reaction Mo(acac)3(g) + 0.4688 AlH3(N(CH3)3)(g) → Mo(s) + 0.4688 AlH3(g) + 51/16 CH2CCHCCH(g) + 0.4688 HCN(g) + 6 H2O(g), acac: acetylacetonate / optB88-vdW//rev-vdW-DF2 (remark: this method missed its lab check, putting depositions too far uphill) / reaction energy (electronic) 15.49 eV / reaction free energy at 200 °C with each gas at 1 bar 7.60 eV / reaction free energy at 300 °C with each gas at 1 bar 6.12 eV / reaction free energy at 400 °C with each gas at 1 bar 4.65 eV